DFT results

1. Na3MoO4(0 1 0) (Pmn21): r2SCAN+U+rVV10 VBM depth below vacuum 2.58 eV
2. NaNdFeWO6(0 0 1) (P21): r2SCAN (remark: 4f levels left out) VBM depth below vacuum 2.75 eV
3. AgGa5O8(1 0 0) (F-43m): r2SCAN+rVV10 VBM depth below vacuum 5.26 eV
4. Ag2ZnIn2S5(1 1 0) (I-42d): r2SCAN VBM depth below vacuum 6.06 eV
5. Er3GaS6 (Cmc21), (110) surface: r2SCAN (remark: 4f levels left out) VBM depth below vacuum 6.06 eV
6. GaMo4S8 (F-43m), (100) surface: r2SCAN VBM depth below vacuum 5.28 eV
7. silicon diselenide (SiSe2) (P21/c), (1 0 0) facet: r2SCAN+rVV10 VBM depth below vacuum 6.14 eV
8. LaAs5 (P21/m), (100) surface: r2SCAN VBM depth below vacuum 4.14 eV
9. Rb4BaI6(11-20) (R-3c): r2SCAN+rVV10 VBM depth below vacuum 5.81 eV
10. wurtz-stannite Li2CdSiS4(0 1 0): r2SCAN VBM depth below vacuum 6.15 eV
11. Y2ScGa3O9(11-20) (P63cm): r2SCAN VBM depth below vacuum 6.32 eV
12. HfSnS3(0 0 1) (Pnma): r2SCAN+rVV10 VBM depth below vacuum 5.70 eV
13. CaLu2O4(0 0 1) (Pnma): r2SCAN VBM depth below vacuum 5.60 eV
14. α-Mg3Bi2 (P-3m1), (0001) surface: r2SCAN VBM depth below vacuum 4.01 eV
15. LuPSe(1 0 0) (Pnma): r2SCAN VBM depth below vacuum 6.03 eV
16. Al3BC(10-10) (P63/mmc): r2SCAN VBM depth below vacuum 3.88 eV